TiMoCN [P3m1] by PBE → lattice constant a 2.949 Å, c lattice constant 5.486 Å, calculated density 6.823 g/cm³, mean nearest-neighbour distance 2.154 Å, minimum first-shell coordination distance d_min of Mo 2.170 Å, maximum first-shell bond length around molybdenum 2.241 Å
Ge3Sc2Se3Te3 [C2/m] by PBE → lattice constant a 12.78 Å, cell parameter along the b axis 5.785 Å, c lattice constant 8.143 Å, calculated density 5.333 g/cm³, mean nearest-neighbour distance 2.786 Å, conventional-cell β 106.4 °
Ga4AlAs5 [Cm], [010] axis strained uniaxially by -2% by PBE → lattice constant a 13.54 Å, cell parameter along the b axis 3.999 Å, c lattice constant 10.01 Å, calculated density 4.778 g/cm³, mean nearest-neighbour distance 2.479 Å, minimum first-shell coordination distance d_min of Al 2.469 Å
VMoN2 [P3m1] by r²SCAN → lattice constant a 2.801 Å, c lattice constant 10.98 Å, calculated density 7.787 g/cm³, mean nearest-neighbour distance 2.100 Å